Simulation summary

* an O vacancy with added S near the interface of SiO2 on Si0.75Ge0.25(001) strained to Si, 0.3 Å into the Si0.75Ge0.25 from interface 1: DFT (r2SCAN) (remark: one site in one model; not checked against measurements) energy released on binding a free S atom, with the defect in charge state 0 both before and after 4.89 eV, energy released on binding a free S atom when EF lies at the top of the Si0.75Ge0.25 valence band 4.89 eV, energy gain on capture of a neutral S atom from vacuum (Fermi level at the centre of the Si0.75Ge0.25 gap, positive if exothermic) 4.89 eV, energy released on binding a free S atom with the Fermi level at the bottom of the Si0.75Ge0.25 conduction band 4.89 eV